β-silicon nitride, B atom occupying a Si lattice site, charge 0, spin 1/2, about Cs symmetry, nucleus: N with 3 Si at 1.74 to 1.75 Å, 2.81 Å from the atom with the most spin, mean of 2 alike
functional: PBEsol on HSE06 geometries
isotropic ¹⁴N hfcc: 3.68 MHz
¹⁴N anisotropic hyperfine constant b (A∥ = a + 2b): 4.85 MHz
¹⁴N quadrupole coupling constant e²qQ/h: -1.41 MHz
spin density integrated over the atom's Voronoi cell: 0.092 electrons